Calculated properties

1. kesterite copper magnesium tin selenide, Mg-on-Sn antisite (Mg_Sn): r2SCAN with HSE06 band edges (remark: further charges may be stable) charge-state transition level (−1/−2) referenced to the VBM 0.30 eV, charge-state transition level (−1/−2) under the CBM 0.67 eV
2. ordered zinc-blende Si0.5Ge0.5, interstitial H (H_i) diffusion, singly negative: DFT-r2SCAN migration barrier in all three dimensions 0.88 eV
3. YCo5 [P6/mmm], (10-11) surface, ending in half a plane of Co over Co and YCo2: DFT-r2SCAN mean tensile surface stress (τ11 + τ22)/2 1.0 N/m
4. ZnBe3Se4 [P-43m], substitutional Ce impurity at the Zn site (Ce_Zn): DFT-HSE06 charge-state transition level (+1/0) referenced to the VBM 3.15 eV, charge-state transition level (+1/0) under the CBM 0.41 eV, charge-state transition level (0/−1) referenced to the VBM 3.49 eV, charge-state transition level (0/−1) under the CBM 0.07 eV, charge-state transition level (−1/−3) referenced to the VBM 3.50 eV, charge-state transition level (−1/−3) under the CBM 0.06 eV
5. La3FeSiS7(11-20) slab [P6_3], outermost layer a half-occupied layer of Fe2Si2S2, subsurface 2 S, from the bulk band edges: DFT-HSE06 ionization potential (IP) 4.57 eV
6. Li3SbO4 [P2/c], Li on Sb's site: DD-RSH-CAM charge-state transition level (−2/−4) referenced to the VBM 4.63 eV, charge-state transition level (−2/−4) under the CBM 2.43 eV
7. Ba3ZnON2(100) slab [P4/mmm], outermost layer a half-occupied layer of Ba2O, subsurface BaZnN2, from the bulk band edges: DFT-r2SCAN (remark: The ionisation energy lies outside the usual range, so it may be wrong) electron affinity 0.79 eV
8. CaHfTi2O7 [P-1], Ca vacancy, site 2i at 0.0 0.25 0.01, in the growth that favours it most: r2SCAN with HSE06 band edges formation energy in the +4 charge state with the Fermi level at the valence band maximum 0.62 eV, formation energy in the +3 charge state with the Fermi level at the valence band maximum 1.26 eV, formation energy in the +2 charge state with the Fermi level at the valence band maximum 1.19 eV, formation energy in the +1 charge state with the Fermi level at the valence band maximum 2.24 eV, formation energy in the -1 charge state with the Fermi level at the valence band maximum 5.01 eV, formation energy in the -2 charge state with the Fermi level at the valence band maximum 6.06 eV
9. GaMo4Se8 [F-43m], neutral Ga vacancy (V_Ga), Ga-rich: DFT-r2SCAN defect formation energy (no ionic relaxation) 3.20 eV, total magnetic moment change ΔM -3 μB
10. Cu4SiP8 [I41/a], Cu vacancy, in the growth that favours it most: r2SCAN with HSE06 band edges (remark: further charges may be stable) formation energy in the -1 charge state with the Fermi level at the valence band maximum 1.50 eV
11. Pd3Sn4(001) slab [C2/m], outermost layer PdSn, subsurface Sn: DFT-r2SCAN vacuum work function 4.40 eV
12. Ga2SiS [I-42d], Ga vacancy (V_Ga): r2SCAN with HSE06 band edges (remark: further charges may be stable) ZPL (h⁺ capture at q = -2) 1.78 eV, Franck–Condon relaxation energy on hole trapping by the -2 charge state 0.43 eV, average phonon energy ⟨ħω⟩ for hole trapping at a defect of charge -2 18 meV, HR factor S, lower limit (h⁺ capture, charge state -2) 23.6, classical hole capture barrier from the configuration coordinate diagram (initial charge -2) 1.05 eV, vertical emission energy for radiative hole capture by the -2 state 1.35 eV